Computed values

[HSE06 on r2SCAN geometries] amorphous multicomponent oxide with In, Ga and Zn cations in a mole ratio of 5:1:6, O atom (bonded to 1 In, 1 Ga and 1 Zn at 1.81 to 2.19 Å), defect-free, quenched sample 1 (remark: such values missed their lab check; a learned potential made the glass): C_Q(¹⁷O) = 5.23 MHz
[rev-vdW-DF2 on r2SCAN+rVV10 geometries] organosilicate glass (SiCOH) with two methyl groups to three Si (modelled as Si27C18O45H54), reaction Si-O + CH3OH → Si-OCH3 + H-O of one molecule with one Si-O bond, at one 1.63 Å bond picked for a low transition state and for a low product, with the attacked Si bonded to 4 O, and the leaving O to 2 Si at an angle of 126° to the bond (remark: not checked against measurements; the glass is a bond-switching model): energy of the molecular precursor state relative to the gas-phase molecule plus the empty glass = -0.48 eV
[PBEsol (partly with r2SCAN force constants) + T-matrix and Boltzmann transport] diamond-cubic germanium, Mo_{Ge} center, neutral, 2 unpaired electrons, 1e20 defects/cm³ (remark: the same calculation in r2SCAN missed its lab check; leaves out scattering by the defect's spin or reorientation; from a small supercell, whose images affect the defect strongly; the host's gap nearly or wholly closes in this functional): lattice contribution to thermal conductivity at 300 K including boundary scattering with L_b = 20 nm = 5.64 W/m·K, lattice contribution to thermal conductivity at 300 K including boundary scattering with L_b = 100 nm = 10.3 W/m·K, lattice contribution to thermal conductivity at 300 K including boundary scattering with L_b = 1000 nm = 17.3 W/m·K
[PW6B95-D3(BJ)//ωB97X-D3(BJ)] gas-phase abstraction Cu(iPr-amd) + H → Cu(CH3CH(CH3)NC(CH3)NC(CH3)CH3) + H2, iPr-amd: N,N'-diisopropylacetamidinate (remark: the same calculation in ωB97M-V missed its lab check on transition metals' reaction enthalpies): ΔH of reaction at 298 K = -105.2 kJ mol⁻¹
[binary-encounter-Bethe (BEB) theory on Hartree-Fock orbitals with an ωB97M-V threshold] gaseous Si3Cl8, name: octachlorotrisilane (remark: not checked against measurements): k_ion (Maxwellian electrons, k_BT = 2 eV) = 3.9e-16 m³/s, k_ion (Maxwellian electrons, k_BT = 3 eV) = 4.1e-15 m³/s, k_ion (Maxwellian electrons, k_BT = 5 eV) = 3.3e-14 m³/s, k_ion (Maxwellian electrons, k_BT = 10 eV) = 2e-13 m³/s
[ωB97M-V//ωB97X-D3(BJ)] reactant complex of the gas-phase ligand exchange Si(CH3)3(N(CH3)2) + AlCl3 → SiCl(CH3)2(N(CH3)2) + Al(CH3)Cl2, singlet (remark: not checked against measurements): H − H(separated reactants) at 298 K = -171.8 kJ mol⁻¹
[DFT-HSE06] O vacancy in amorphous In–Zn–O with a cation ratio In:Zn of 1:5, 150-atom sample no. 2 (remark: a learned potential made the glass; not checked against measurements; a lower path may be missing): migration energy for long-range transport measured from the global-minimum site, charge state +2 = 1.79 eV
[DFT-PBEsol] NbPd2 [No. 71] (remark: not checked against measurements): ballistic-limit conductance per cross-sectional area, current crossing the (111) plane = 1.05 ×10¹⁵ S/m², ballistic conductance per area, mean over all planes = 0.915 ×10¹⁵ S/m²
[r2SCAN on r2SCAN+rVV10 geometries] dried amorphous SiO2, with strained, exposed Si and 1.4 free OH per nm², surface Si atom (bonded to 3 O, and to Co of the adsorbate; 1.1 Å below the adsorbate-free surface's top heavy atom) beside reacted CoCp(CO)2 (inserted into a surface Si-O bond), coverage 0.69 per nm² (remark: one small patch, and a learned potential made the glass; the surface is metastable, as it has a lower form; other products may be lower): ground-state Bader charge of Si = 2.67 e, Si Bader charge (core-hole state, incl. hole charge) = 2.44 e
[r2SCAN+rVV10] a-SiC:H with 42 at.% H (modeled as Si40C44H60), one NO molecule, at one cell's bottleneck, centred 1.58 Å from the nearest atom of the undisturbed glass, closest contact N to H 1.41 Å, at the transition state (remark: the glass is a bond-switching model; the search can miss sites where the gas takes an electron or reacts; for the intact gas, which may also react with the glass; what the saddle joins is unconfirmed; the gas is partly an ion, which semilocal DFT favours; the top is approximate, as no saddle converged): sum of the net Bader charges of the molecule's atoms = -0.34 e, integrated spin density on the molecule divided by the free-molecule value = 0.99, molecular bond distance d_mol = 1.202 Å, largest atomic displacement u_max (glass atoms only) = 1.29 Å, strain energy E_strain of the host glass = 0.39 eV
[HSE06 on r2SCAN+rVV10 geometries] (B, Lu)-codoped w-AlN with B on 8.33% and Lu on 8.33% of cation sites, stress-free, one quasi-random Al40B4Lu4N48 cell, lowest unconstrained path found for polarization reversal in 48 formula units (remark: not checked against measurements): switching barrier E_b = 73.2 meV per formula unit
[a collision-limit estimate on PBE0-D3(BJ)] gas-phase reaction Li(allyl) → Li + allyl (remark: not checked against measurements): maximum possible log10 k∞ at 200 °C, k∞ in s⁻¹ = -5.6, maximum possible log10 k∞ at 300 °C, k∞ in s⁻¹ = -1.8, maximum possible log10 k∞ at 400 °C, k∞ in s⁻¹ = 0.9
[ωB97M-V/SMD//B3LYP-D4 with 12 explicit outer waters plus a DLPNO-CCSD(T) correction found without them] half-reaction [SbCl(OH)5]⁻(aq) + 2 H⁺(aq) + 2 e⁻ → [SbCl(OH)3]⁻(aq) + 2 H2O (remark: the method's mean absolute error on like measurements is 0.09 V): E⁰ vs. standard hydrogen electrode = 0.55 V
[DFT-PBEsol] anatase cell of 8 TiO2 units in which neodymium replaces 2 of the titanium atoms and 1 oxygen atom is missing, lowest arrangement found, stress-free (remark: the same calculation in r2SCAN+rVV10 missed its lab check; the rutile cell is partly reconstructed; the anatase cell is probably only metastable; the anatase cell is partly reconstructed; these methods wrongly put other TiO2 phases below rutile): E_rel (rutile reference) = -126.8 meV per formula unit
[DFT-r2SCAN] InGaZnO4 [P2/m], Li on Zn's site next to Li on Zn's site, with its cations ordered, in its lowest form at each charge (remark: the supercell may bias an open shell's anisotropy; not checked against measurements): min eig(P_ij), elastic dipole tensor, q = -1, E_F − E_VBM = 0 (positive for expansion) = -7.3 eV, median eigenvalue of P_ij for q = -1 and E_F = E_v (positive = lattice expansion) = -3.7 eV, P_1 in the -1 charge state for E_F = E_v (elastic dipole principal values ordered P_1 ≥ P_2 ≥ P_3, positive for dilatation of the crystal) = -2.9 eV
[rev-vdW-DF2//r2SCAN+rVV10] ZnF2(110), reaction Zn* + F* + C2H6(g) → Zn(C2H5)* + HF(g) at a top Zn atom (originally bonded to 5 F), 1.65 nm² cell (remark: not checked against measurements; a state may be metastable): ΔE of ligand uptake = 1.99 eV